Calculated properties

Task: estimate the r²SCAN result for monoclinic LiMgRhSr₂ (space group P2₁/m).
Answer: net magnetization 0.00 μB per atom